First-principles data

strontium vanadium niobium oxide (Sr2VNbO6) [C2/m], Lu at the Sr position, 1-in-6 replacement
functional: r2SCAN meta-GGA
substitutional energy: 0.07 eV

FeSi-type RuSi [P213], Rh substituting for Ru, 1 in 16
functional: r2SCAN+D3(BJ)
substitutional energy: -0.02 eV

USbS [P4/nmm]
functional: DFT (PBEsol)
average volume per atom: 21.9 Å^3/atom

intermetallic La3Cu [Imm2]
functional: BEEF-vdW
remark: doubtful: it includes the strain energy of another functional's geometry
E_form: -0.05 eV/atom

intermetallic V2Pt9Zn [P4/mmm], neutral Pt vacancy (site 3 of 4), 48-atom cell, μi = μi(pure element)
functional: DFT (PBEsol)
formation energy: 1.86 eV

thallium copper indium chloride (TlCu2InCl6) [R-3], Ti at the In position, 1-in-4 replacement
functional: HSE06 hybrid DFT
remark: doubtful: it includes the strain energy of another functional's geometry
substitutional energy: -2.46 eV

intermetallic Y6AgAuZn4 [I4/mmm]
functional: DFT (PBEsol)
calculated energy gap: 0.00 eV

HfPt3S3Se5 [Cm], neutral S vacancy (site 3 of 3), 24-atom cell, μi = μi(pure element)
functional: HSE06+D3(BJ)
remark: doubtful: it includes the strain energy of another functional's geometry
formation energy: 2.38 eV

palladium germanide (Pd4Ge) [Cmmm], (100) slab, slab thickness = 8.0 Å
functional: rev-vdW-DF2
vacuum work function: 4.86 eV

Y6Si2PTe3 [C2/m], neutral interstitial C atom, simulation box of 36 atoms
functional: vdW-DF3-opt1
average DOS within approximately ±0.4 eV of the Fermi level: 0.270 states/eV per atom

MgCN2(11-20) [P63/mmc], slab thickness = 8.1 Å
functional: WC
ionization potential: 5.04 eV

cobalt platinum selenide (CoPtSe4) [P2/m], two-dimensional structure, layer count 2
functional: r2SCAN+rVV10
average nearest-neighbor distance: 2.390 Å
geometric thickness (center to center of the outermost atoms): 7.689 Å
average interlayer spacing: 5.067 Å

vanadium manganese gallium carbide (VMnGaC) [P-3m1], Ti at the Mn position, 1-in-8 replacement
functional: r2SCAN meta-GGA
average DOS within approximately ±0.4 eV of the Fermi level: 0.457 states/eV per atom
spin polarization near EF: -3.51 %
total magnetization of the cell: 18.81 μ_B
largest local spin magnetic moment μ_spin: 2.806 μ_B

intermetallic Y5Ir2 [P-1], Ru at the Ir position, 1-in-8 replacement
functional: HSE06 hybrid DFT
substitutional energy: 1.14 eV

lead cadmium mercury selenide (PbCd2Hg2Se5) [P1], neutral Hg antisite on the Se site (next to 3 Cd and 1 Hg), 30-atom cell, μi = μi(pure element)
functional: PET-MAD-S 1.6 (machine-learned potential)
formation energy: 2.34 eV

intermetallic SrCa3AgPd3 [Pmm2]
functional: MACE-MPA-0 (machine-learned potential)
average volume per atom: 23.8 Å^3/atom

intermetallic Ag3Al, thin film exposing the (11-20) face, ~9 Å thick
functional: r2SCAN meta-GGA
remark: doubtful
vacuum work function: 4.26 eV

intermetallic Sr2MgPt4Ga3 [P-4m2], neutral Pt antisite on the Mg site, simulation box of 40 atoms
functional: rMS-RPBEl
average DOS within approximately ±0.4 eV of the Fermi level: 0.439 states/eV per atom

magnesium rhodium bismuth oxide (Mg2RhBiO6) [R3], Pt at the Rh position, 1-in-4 replacement
functional: r2SCAN+rVV10
remark: doubtful: it includes the strain energy of another functional's geometry
substitutional energy: 1.07 eV

intermetallic Pd2Ag5 [C2/m], neutral Ag vacancy (site 3 of 3), simulation box of 28 atoms
functional: r2SCAN meta-GGA
average outward displacement of the defect's nearest neighbors: -0.036 Å
largest atomic shift in the host crystal: 0.074 Å

ilmenite NiTiO3, Sc at the Ti position, 1-in-8 replacement
functional: PBEsol+DMFT
remark: not the ground state
highest long-lived on-site d-electron moment in the paramagnetic (PM) phase: 1.838 μ_B
max. instantaneous d moment: 1.888 μ_B

rubidium arsenide (Rb3As2) [C2/c], Ba at the Rb position (10-fold site), 1-in-18 replacement
functional: mBEEF
average DOS within approximately ±0.4 eV of the Fermi level: 0.818 states/eV per atom

intermetallic Ag2GaAl4(11-20) [R-3m], slab thickness = 4.5 Å
functional: DFT (PBEsol)
E_surf: 1.02 J/m²

ScGeSbTe4 [Cm]
functional: DFT-LDA
calculated widest DOS gap near the Fermi level EF: 0.285 eV
calculated energy separation between the highest filled and lowest empty states: 0.285 eV

Zr4CO [Pnc2], neutral C vacancy, 24-atom cell
functional: r2SCAN+D3(BJ)
average DOS within approximately ±0.4 eV of the Fermi level: 0.662 states/eV per atom

In4Al4Se7S [Pm]
functional: r2SCAN+rVV10
remark: doubtful: the result may have an error that comes from the set-up or the analysis
effective mass of electrons: 0.31 mₑ

intermetallic La5Zn4Al(101) [P4/mmm], slab thickness = 10.9 Å
functional: HSE12
remark: doubtful: it includes the strain energy of another functional's geometry
E_surf: 1.06 J/m²

VFe3Mn2Ge2N2 [Fmm2]
functional: r2SCAN meta-GGA
average DOS within approximately ±0.4 eV of the Fermi level: 0.618 states/eV per atom
spin polarization near EF: -37.92 %
largest local spin magnetic moment μ_spin: 2.966 μ_B

indium gallium telluride (In2GaTe3) [P-3m1]
functional: LAK
average DOS within approximately ±0.4 eV of the Fermi level: 0.414 states/eV per atom

InGa7PSb7 [Cm], neutral Sb vacancy (site 1 of 7), 32-atom cell, μi = μi(pure element)
functional: MACE-MPA-0 (machine-learned potential)
formation energy: 2.00 eV

intermetallic Cu3Ag6Pd3Sn4 [Cm]
functional: HSE06 hybrid DFT
remark: doubtful: it includes the strain energy of another functional's geometry
E_form: -0.18 eV/atom

CdHg4Te5 [Imm2]
functional: DFT (PBEsol)
average volume per atom: 34.4 Å^3/atom